{"formula": "(001)-oriented tetragonal Y2NiN2 surface", "sg": "I4/mmm", "case": "t_film = 11.9 Å", "xc": "PBEsol+DMFT", "largest lasting moment of a d shell in the paramagnet [μB]": 0.016, "largest instantaneous moment of a d shell [μB]": 0.870}
{"formula": "tetragonal TiMnFe2Ir2Al2", "sg": "P-4m2", "case": "neutral Ti vacancy (VTi), supercell of 32 atoms", "xc": "PBEsol+DMFT", "largest lasting moment of a d shell in the paramagnet [μB]": 3.358, "largest instantaneous moment of a d shell [μB]": 3.570}
{"formula": "orthorhombic Ba2Mn2CoNiP4", "sg": "C222", "xc": "PBEsol+DMFT", "largest lasting moment of a d shell in the paramagnet [μB]": 0.459, "largest instantaneous moment of a d shell [μB]": 2.029, "mass enhancement of the quasiparticles": 1.377}
{"formula": "triclinic Ta2Mo2C3", "sg": "P-1", "xc": "PBEsol+DMFT", "largest lasting moment of a d shell in the paramagnet [μB]": 0.083, "largest instantaneous moment of a d shell [μB]": 1.741}
{"formula": "rhombohedral BaNiSe2O8", "sg": "R-3", "xc": "PBEsol+DMFT", "largest lasting moment of a d shell in the paramagnet [μB]": 1.868, "largest instantaneous moment of a d shell [μB]": 1.906}
{"formula": "orthorhombic TiSi6C7", "sg": "Imm2", "xc": "PBEsol+DMFT", "largest lasting moment of a d shell in the paramagnet [μB]": 0.022, "largest instantaneous moment of a d shell [μB]": 1.431}
{"formula": "tetragonal ZrMnFeP2", "sg": "I-4m2", "xc": "PBEsol+DMFT", "largest lasting moment of a d shell in the paramagnet [μB]": 0.222, "largest instantaneous moment of a d shell [μB]": 1.810}
{"formula": "(110)-oriented tetragonal LaTa2Fe3 surface", "sg": "P4/mmm", "case": "t_film = 6.4 Å", "xc": "PBEsol+DMFT", "largest lasting moment of a d shell in the paramagnet [μB]": 1.179, "largest instantaneous moment of a d shell [μB]": 2.058, "mass enhancement of the quasiparticles": 2.003}
{"formula": "CoSnF6", "sg": "R-3", "case": "(10-10) surface, 6.0 Å film", "xc": "PBEsol+DMFT", "largest lasting moment of a d shell in the paramagnet [μB]": 2.937, "largest instantaneous moment of a d shell [μB]": 2.948}
{"formula": "B2 IrAl", "case": "Rh replacing Ir (RhIr), substitution level 1/16", "xc": "PBEsol+DMFT", "largest lasting moment of a d shell in the paramagnet [μB]": 0.079, "largest instantaneous moment of a d shell [μB]": 1.119}
{"formula": "T′-La4Ni3O8", "xc": "PBEsol+DMFT", "largest lasting moment of a d shell in the paramagnet [μB]": 0.484, "largest instantaneous moment of a d shell [μB]": 1.055}
{"formula": "trigonal FeAlF6", "sg": "P-31c", "xc": "PBEsol+DMFT", "largest lasting moment of a d shell in the paramagnet [μB]": 4.813, "largest instantaneous moment of a d shell [μB]": 4.831}
{"formula": "(110)-oriented tetragonal MnPdAl2 surface", "sg": "P4/mmm", "case": "t_film = 8.0 Å", "xc": "PBEsol+DMFT", "largest lasting moment of a d shell in the paramagnet [μB]": 2.871, "largest instantaneous moment of a d shell [μB]": 3.157}
{"formula": "rhombohedral V12AlGaN2", "sg": "R-3", "xc": "PBEsol+DMFT", "largest lasting moment of a d shell in the paramagnet [μB]": 0.275, "largest instantaneous moment of a d shell [μB]": 1.899, "mass enhancement of the quasiparticles": 1.377}
{"formula": "rhombohedral KCrS2", "sg": "R3m", "case": "Pt replacing Cr (PtCr), substitution level 1/7", "xc": "PBEsol+DMFT", "largest lasting moment of a d shell in the paramagnet [μB]": 3.183, "largest instantaneous moment of a d shell [μB]": 3.381}
{"formula": "LaFe3Ge2", "sg": "P63/mmc", "case": "As substituting for Ge, 1 in 12", "xc": "PBEsol+DMFT", "largest lasting moment of a d shell in the paramagnet [μB]": 2.377, "largest instantaneous moment of a d shell [μB]": 2.640}
{"formula": "trigonal Ba3NbTi2O9", "sg": "P-3m1", "xc": "PBEsol+DMFT", "largest lasting moment of a d shell in the paramagnet [μB]": 0.142, "largest instantaneous moment of a d shell [μB]": 1.415}
{"formula": "cubic NbRu2Al", "sg": "Fm-3m", "xc": "PBEsol+DMFT", "largest lasting moment of a d shell in the paramagnet [μB]": 0.000, "largest instantaneous moment of a d shell [μB]": 1.650}
{"formula": "rhombohedral Fe3S8", "sg": "R-3", "case": "neutral S vacancy (VS) (3-fold site), supercell of 33 atoms", "xc": "PBEsol+DMFT", "largest lasting moment of a d shell in the paramagnet [μB]": 0.493, "largest instantaneous moment of a d shell [μB]": 1.621}
{"formula": "hexagonal Ta2Nb3VN6", "sg": "P-6m2", "case": "Sn replacing Nb (Sn_Nb) (site 2 of 2), substitution level 1/12", "xc": "PBEsol+DMFT", "largest lasting moment of a d shell in the paramagnet [μB]": 0.264, "largest instantaneous moment of a d shell [μB]": 1.752}
{"formula": "rhombohedral CoNi2Sn4", "sg": "R-3m", "case": "Mn replacing Ni (MnNi), substitution level 1/8", "xc": "PBEsol+DMFT", "largest lasting moment of a d shell in the paramagnet [μB]": 2.724, "largest instantaneous moment of a d shell [μB]": 3.051}
{"formula": "orthorhombic CrAl", "sg": "Pnma", "case": "neutral Cr vacancy (VCr) (next to 10 Al and 4 Cr), supercell of 32 atoms", "xc": "PBEsol+DMFT", "largest lasting moment of a d shell in the paramagnet [μB]": 0.811, "largest instantaneous moment of a d shell [μB]": 2.215}
{"formula": "rhombohedral ZnBi2MnO6", "sg": "R3", "case": "Cd replacing Zn (CdZn), substitution level 1/4", "xc": "PBEsol+DMFT", "largest lasting moment of a d shell in the paramagnet [μB]": 2.942, "largest instantaneous moment of a d shell [μB]": 3.136}
{"formula": "(110)-oriented tetragonal MoMn2Al surface", "sg": "P4/mmm", "case": "t_film = 8.3 Å", "xc": "PBEsol+DMFT", "largest lasting moment of a d shell in the paramagnet [μB]": 1.758, "largest instantaneous moment of a d shell [μB]": 2.591, "mass enhancement of the quasiparticles": 2.768}